binary-encounter-Bethe (BEB) theory on Hartree-Fock orbitals with an ωB97M-V threshold predicts that gaseous Ir(PF3) (name: (trifluorophosphine)iridium) (remark: not checked against measurements; Hartree-Fock's electronic state may differ from DFT's) has a total electron ionization cross section at 10 eV of 0.200 Å², a total electron ionization cross section at 12 eV of 0.877 Å², a total electron ionization cross section at 15 eV of 2.13 Å², a total electron ionization cross section at 20 eV of 4.00 Å², a total electron ionization cross section at 30 eV of 7.24 Å² and a total electron ionization cross section at 50 eV of 10.2 Å².

binary-encounter-Bethe (BEB) theory on Hartree-Fock orbitals with an ωB97M-V threshold gives gaseous WClBr4 (name: tetrabromochlorotungsten) (remark: not checked against measurements; its ionization threshold is unsure; Hartree-Fock's electronic state may differ from DFT's) a total electron ionization cross section at 10 eV of 0.272 Å², a total electron ionization cross section at 12 eV of 1.07 Å², a total electron ionization cross section at 15 eV of 3.94 Å², a total electron ionization cross section at 20 eV of 9.73 Å², a total electron ionization cross section at 30 eV of 16.7 Å² and a total electron ionization cross section at 50 eV of 21.7 Å².

binary-encounter-Bethe (BEB) theory on Hartree-Fock orbitals with an ωB97M-V threshold gives gaseous Ir(CO) (name: carbonyliridium) (remark: not checked against measurements; Hartree-Fock's electronic state may differ from DFT's) a total electron ionization cross section at 10 eV of 0.193 Å², a total electron ionization cross section at 12 eV of 0.829 Å², a total electron ionization cross section at 15 eV of 2.06 Å², a total electron ionization cross section at 20 eV of 3.84 Å², a total electron ionization cross section at 30 eV of 6.42 Å² and a total electron ionization cross section at 50 eV of 8.45 Å².

binary-encounter-Bethe (BEB) theory on Hartree-Fock orbitals with an ωB97M-V threshold predicts that gaseous dmap (name: 1-dimethylamino-2-propoxyl radical) (remark: not checked against measurements) has a total electron ionization cross section at 10 eV of 0.198 Å², a total electron ionization cross section at 12 eV of 0.505 Å², a total electron ionization cross section at 15 eV of 1.39 Å², a total electron ionization cross section at 20 eV of 4.51 Å², a total electron ionization cross section at 30 eV of 9.79 Å² and a total electron ionization cross section at 50 eV of 14.6 Å².

binary-encounter-Bethe (BEB) theory on Hartree-Fock orbitals with an ωB97M-V threshold predicts that gaseous LaCl2(SMe) (name: dichloro(methanethiolato)lanthanum) (remark: not checked against measurements; Hartree-Fock's electronic state may differ from DFT's) has a total electron ionization cross section at 10 eV of 0.175 Å², a total electron ionization cross section at 12 eV of 0.919 Å², a total electron ionization cross section at 15 eV of 3.59 Å², a total electron ionization cross section at 20 eV of 7.88 Å², a total electron ionization cross section at 30 eV of 13.1 Å² and a total electron ionization cross section at 50 eV of 17.2 Å².

binary-encounter-Bethe (BEB) theory on Hartree-Fock orbitals with an ωB97M-V threshold gives gaseous GeH2(OH2) (name: aquadihydridogermanium) (remark: not checked against measurements) a total electron ionization cross section at 10 eV of 0.515 Å², a total electron ionization cross section at 12 eV of 1.27 Å², a total electron ionization cross section at 15 eV of 2.44 Å², a total electron ionization cross section at 20 eV of 3.99 Å², a total electron ionization cross section at 30 eV of 6.00 Å² and a total electron ionization cross section at 50 eV of 7.20 Å².

binary-encounter-Bethe (BEB) theory on Hartree-Fock orbitals with an ωB97M-V threshold gives gaseous CrS2 (name: chromium disulfide) (remark: not checked against measurements; its ionization threshold is unsure; Hartree-Fock's electronic state may differ from DFT's; spin-contaminated) a total electron ionization cross section at 10 eV of 0.264 Å², a total electron ionization cross section at 12 eV of 1.05 Å², a total electron ionization cross section at 15 eV of 2.90 Å², a total electron ionization cross section at 20 eV of 5.45 Å², a total electron ionization cross section at 30 eV of 8.45 Å² and a total electron ionization cross section at 50 eV of 10.5 Å².

binary-encounter-Bethe (BEB) theory on Hartree-Fock orbitals with an ωB97M-V threshold gives gaseous GaMe2(dmae) (name: (2-dimethylaminoethoxo)dimethylgallium) (remark: not checked against measurements) a total electron ionization cross section at 10 eV of 0.268 Å², a total electron ionization cross section at 12 eV of 0.803 Å², a total electron ionization cross section at 15 eV of 2.36 Å², a total electron ionization cross section at 20 eV of 6.89 Å², a total electron ionization cross section at 30 eV of 14.0 Å² and a total electron ionization cross section at 50 eV of 20.5 Å².